Simulation summary

With r²SCAN + T-matrix and Boltzmann transport, we obtain for Mg at an interstitial site in β-silicon nitride (defects of charge +2 at 1×10²⁰ cm⁻³, no scattering by free electrons or holes, mean over crystal directions) (remark: this method missed its lab check on dopants that give free carriers; the defect's scattering is probably a little low; this method makes the pure crystal's conductivity far too high; rough, as an atom is too loosely held to be harmonic) a lattice thermal conductivity at 200 K of 225 W/(m K), a lattice thermal conductivity at 400 K of 106 W/(m K) and a lattice thermal conductivity at 600 K of 68.5 W/(m K). With r²SCAN + T-matrix and Boltzmann transport, we obtain for a Ti-for-Ga substitution in wurtzite gallium nitride in P6<sub>3</sub>mc (defects of charge +1 at 1×10²⁰ cm⁻³, no scattering by free electrons or holes, mean over crystal directions) (remark: this method missed its lab check on dopants that give free carriers; the defect's scattering is probably a little low) a lattice thermal conductivity at 200 K of 286 W/(m K), a lattice thermal conductivity at 400 K of 132 W/(m K) and a lattice thermal conductivity at 600 K of 87.8 W/(m K). With PBEsol (partly with r²SCAN force constants) + T-matrix and Boltzmann transport, we obtain for a Zr-for-Ga substitution in indium gallium zinc oxide in R3m (ordered cell, q = +1, no phonon-electron scattering, n<sub>def</sub> = 1e20 cm⁻³, isotropic average) (remark: the same calculation in r2SCAN missed its lab check on dopants that give free carriers; the defect's scattering is probably a little low; the real, disordered material conducts heat much less well) a lattice thermal conductivity at 200 K of 37.5 W/(m K), a lattice thermal conductivity at 400 K of 15.6 W/(m K) and a lattice thermal conductivity at 600 K of 9.75 W/(m K). Calculations on Bi on In's site in zinc-blende InP in F-43m (neutral, 1e20 defects/cm³) with HSE06 (partly with r²SCAN force constants) + T-matrix and Boltzmann transport (remark: the same calculation in r2SCAN missed its lab check; from a small supercell, whose images affect the defect strongly) yield a lattice thermal conductivity at 200 K of 28.9 W/(m K), a lattice thermal conductivity at 400 K of 17.2 W/(m K) and a lattice thermal conductivity at 600 K of 12.1 W/(m K). With r²SCAN + T-matrix and Boltzmann transport, we obtain for In on Al's site in zinc-blende AlAs in F-43m (neutral, 1e20 defects/cm³) (remark: this method missed its lab check) a lattice thermal conductivity at 200 K of 54.1 W/(m K), a lattice thermal conductivity at 400 K of 31.5 W/(m K) and a lattice thermal conductivity at 600 K of 22.4 W/(m K). Calculations on a Gd-for-C substitution in 3C-silicon carbide (defect charge +3, Gd in a relaxed off-site position, scattering by free carriers excluded, 1e20 defects per cm³) with PBEsol (partly with r²SCAN force constants) + T-matrix and Boltzmann transport (remark: the same calculation in r2SCAN missed its lab check on dopants that give free carriers; the defect's scattering is probably a little low; may not be converged in the phonon mesh; from a small supercell, whose images affect the defect strongly) yield a lattice thermal conductivity at 200 K of 135 W/(m K), a lattice thermal conductivity at 400 K of 96.8 W/(m K) and a lattice thermal conductivity at 600 K of 77.4 W/(m K). With PBEsol (partly with r²SCAN force constants) + T-matrix and Boltzmann transport, we obtain for As at an interstitial site in boron nitride in F-43m (net charge +3 per defect, number density 1 x 10^20/cm^3, scattering by free charge carriers excluded) (remark: the same calculation in r2SCAN missed its lab check on dopants that give free carriers; the defect's scattering is probably a little low) a lattice thermal conductivity at 200 K of 355 W/(m K), a lattice thermal conductivity at 400 K of 200 W/(m K) and a lattice thermal conductivity at 600 K of 178 W/(m K). Calculations on Fe at an interstitial site in tetragonal rutile tin dioxide (q = +3, S = 5/2, n<sub>def</sub> = 1×10²⁰ cm⁻³, without phonon–carrier scattering, orientational average) with HSE06 (partly with r²SCAN force constants) + T-matrix and Boltzmann transport (remark: the same calculation in r2SCAN missed its lab check on dopants that give free carriers; the defect's scattering is probably a little low; leaves out scattering by the defect's spin or reorientation) yield a lattice thermal conductivity at 200 K of 37.1 W/(m K), a lattice thermal conductivity at 400 K of 21.2 W/(m K) and a lattice thermal conductivity at 600 K of 15.1 W/(m K). With r²SCAN + T-matrix and Boltzmann transport, we obtain for a C-for-Ga substitution in beta-gallium oxide (tetrahedrally coordinated Ga site, q = +1, C displaced from the site after relaxation, defect density 1e20 cm⁻³, without free-carrier scattering, orientation-averaged) (remark: this method missed its lab check on dopants that give free carriers; the defect's scattering is probably a little low) a lattice thermal conductivity at 200 K of 23.0 W/(m K), a lattice thermal conductivity at 400 K of 11.5 W/(m K) and a lattice thermal conductivity at 600 K of 7.77 W/(m K). With r²SCAN + T-matrix and Boltzmann transport, we obtain for F on O's site in monoclinic HfO2 in P21/c (threefold O site, charge +1, no free-carrier scattering, 1e20 defects/cm³, averaged over directions) (remark: this method missed its lab check on dopants that give free carriers; the defect's scattering is probably a little low; the host's anharmonic force constants fit less well than usual) a lattice thermal conductivity at 200 K of 20.2 W/(m K), a lattice thermal conductivity at 400 K of 9.22 W/(m K) and a lattice thermal conductivity at 600 K of 6.19 W/(m K). Calculations on vanadium at a substitutional site in diamond cubic silicon in Fd-3m (defect conc. 1E20/cm3, q = -1, 2 unpaired e⁻, excl. free-carrier scattering) with HSE06 (partly with r²SCAN force constants) + T-matrix and Boltzmann transport (remark: the same calculation in r2SCAN missed its lab check on dopants that give free carriers; leaves out scattering by the defect's spin or reorientation; from a small supercell, whose images affect the defect strongly) yield a lattice thermal conductivity at 200 K of 129 W/(m K), a lattice thermal conductivity at 400 K of 67.8 W/(m K) and a lattice thermal conductivity at 600 K of 47.3 W/(m K). Calculations on Cu at an interstitial site in diamond-cubic germanium (net charge +1 per defect, number density 1 x 10^20/cm^3, scattering by free charge carriers excluded) with r²SCAN + T-matrix and Boltzmann transport (remark: this method missed its lab check on dopants that give free carriers; rough, as an atom is too loosely held to be harmonic) yield a lattice thermal conductivity at 200 K of 63.0 W/(m K), a lattice thermal conductivity at 400 K of 33.8 W/(m K) and a lattice thermal conductivity at 600 K of 23.1 W/(m K).